Computed values

## SrBiTeO6 (P-31c)
r²SCAN results
remark: has imaginary modes; may be too low, without LO-TO splitting
phonon cut-off frequency ν_max: 670 cm-1

## TiCrMnO6 (P4_2nm)
r2SCAN+U results
remark: has imaginary modes; may be too low, without LO-TO splitting
phonon cut-off frequency ν_max: 808 cm-1

## HgAg2SiTeSe3 (Cm)
r2SCAN+rVV10 results
remark: may be too low, without LO-TO splitting
phonon cut-off frequency ν_max: 429 cm-1

## K4CdP2 (R-3m)
r2SCAN+rVV10 results
phonon cut-off frequency ν_max: 380 cm-1
maximum longitudinal phonon frequency at the Gamma point: 380 cm-1
centroid of the phonon DOS: 127 cm-1
ΘD from the first moment of the phonon DOS: 243 K
largest phonon DOS gap: 116 cm-1
zero-point energy: 23.5 meV atom⁻¹